Q: What does r2SCAN+rVV10 give for TlPaS3 (Pm-3m)?
A: The bulk modulus is 72 GPa.

Task: estimate the DFT-r2SCAN result for YCr2Si2C (P4/mmm, No. 123).
Answer: bulk modulus 154 GPa

Q: What does DFT-PBE give for TbB2C2 (P4/mbm, No. 127)?
A: The bulk modulus is 179 GPa.

Q: What does DFT-PBE give for CaCu5-type YNi5?
A: The bulk modulus is 150 GPa.

Task: estimate the r2SCAN+U result for Mn11SiO24 (Pmmm, No. 47).
Answer: bulk modulus 254 GPa

Task: estimate the DFT-r2SCAN result for V2C (Pnma).
Answer: bulk modulus 245 GPa

Task: estimate the DFT-r2SCAN result for GdRh2H3 (R-3m, No. 166).
Answer: bulk modulus 131 GPa

Task: estimate the DFT-r2SCAN result for LaAg2 (Imma).
Answer: bulk modulus 61 GPa

Task: estimate the DFT-PBE result for HfFe3B2 (P6/mmm, No. 191).
Answer: bulk modulus 239 GPa

Task: estimate the DFT-r2SCAN result for FePd2Cu2Be5 (P4/mmm, No. 123).
Answer: bulk modulus 163 GPa

Q: What does DFT-r2SCAN give for K2Ti2O5 (C2/m, No. 12)?
A: The bulk modulus is 69 GPa.

Task: estimate the DFT-r2SCAN result for Ni6Ge2Si (P-62m, No. 189) (NM calculation).
Answer: bulk modulus 186 GPa

Task: estimate the DFT-r2SCAN result for YReOs (P3m1, No. 156).
Answer: bulk modulus 218 GPa

Task: estimate the DFT-r2SCAN result for ordered K0.5Na0.5Co2As2 (P4/mmm, No. 123).
Answer: bulk modulus 55 GPa

Q: What does r2SCAN+rVV10 give for Ag4AuSbTe4 (Cmc21)?
A: The bulk modulus is 40 GPa.

Q: What does DFT-r2SCAN give for Y2WO6 (C2/m, No. 12)?
A: The bulk modulus is 123 GPa.

Task: estimate the DFT-r2SCAN result for Sc4Hf3O12 (P-1, No. 2).
Answer: bulk modulus 196 GPa

Q: What does DFT-r2SCAN give for Ce6YTh (I4mm) (no spin)?
A: The bulk modulus is 36 GPa.

Q: What does DFT-r2SCAN give for ScNbH4 (P4/mmm, No. 123)?
A: The bulk modulus is 137 GPa.

Q: What does DFT-r2SCAN give for NaPF6 (R-3)?
A: The bulk modulus is 13 GPa.

Task: estimate the DFT-r2SCAN result for EuNiGaAl3 (Cmcm, No. 63).
Answer: bulk modulus 79 GPa

Q: What does DFT-r2SCAN give for NbRuSi (P-62m)?
A: The bulk modulus is 246 GPa.

Q: What does DFT-r2SCAN give for LaCoAs2 (P4/nmm, No. 129) (NM calculation)?
A: The bulk modulus is 100 GPa.

Task: estimate the r2SCAN+U result for CaCo2O4 (Fd-3m, No. 227).
Answer: bulk modulus 190 GPa

Task: estimate the DFT-r2SCAN result for KNaThF6 (P-3).
Answer: bulk modulus 45 GPa

Task: estimate the DFT-r2SCAN result for MgZrS2 (P3m1, No. 156).
Answer: bulk modulus 110 GPa

Q: What does DFT-r2SCAN give for Cr3AlB2 (Pmmm)?
A: The bulk modulus is 189 GPa.

Q: What does DFT-r2SCAN give for KNaPtC2 (P63mc)?
A: The bulk modulus is 49 GPa.

Q: What does DFT-r2SCAN give for ScMoRe (Imma, No. 74)?
A: The bulk modulus is 202 GPa.

Task: estimate the DFT-r2SCAN result for ZrFe2P2 (I4/mmm).
Answer: bulk modulus 206 GPa

Task: estimate the DFT-PBE result for LaOs2B2 (Fddd).
Answer: bulk modulus 189 GPa

Task: estimate the DFT-PBE result for TiNiAs (Pnma, No. 62).
Answer: bulk modulus 164 GPa